Cu3AgTiTe4 [I222], -2.4% biaxial strain in the (001) plane | HSE06 | computed direct band gap: 1.701 eV
Al2Cu3Pt3 [Pmmm, orthorhombic] | PET-OMat-S (machine-learned potential) | bulk modulus B: 177 GPa
Nb2La2PbO9 [I4/mmm, tetragonal] | r2SCAN | mean atomic volume: 14.0 A^3/atom
CsCl-type CoSi, biaxial ε∥ = -4.5%, (001) plane | WC | mean atomic volume: 10.5 A^3/atom